Calculated properties

compound & system & functional & remark & C11 [GPa] & C22 [GPa] & C33 [GPa] & C23 [GPa] & C13 [GPa] & C12 [GPa] \\
\hline
polar orthorhombic (Pca2_1) ZrO2, Gd on 6.25% of cation sites, Ga on 6.25% of cation sites, compensating O vacancies on 3.12% of O sites & zero stress, single Zr28Gd2Ga2O62 SQS, single domain, axis 1 ∥ long axis, axis 3 ∥ P (fluorite reference) & r2SCAN+rVV10 & not checked against measurements & 301 & 293 & 365 & 118 & 99 & 124 \\